crystal, case, method, remark, q_Bader(molecule) [e], molecular spin population as a fraction of that of the isolated molecule, intramolecular bond length [Å], greatest distance moved by any atom of the glass [Å], E_strain (glass) [eV], residual strain energy after gas removal [eV]
glassy As2Se3, "one triplet O2 molecule, at rest in the lowest-energy site of one cell, centered 2.81 Å from the nearest atom of the pristine glass, shortest contact O–Se 3.37 Å", r2SCAN+rVV10, a learned potential made the glass; the search can miss sites where the gas takes an electron or reacts, -0.06, 0.99, 1.228, 2.70, 0.08, 0.07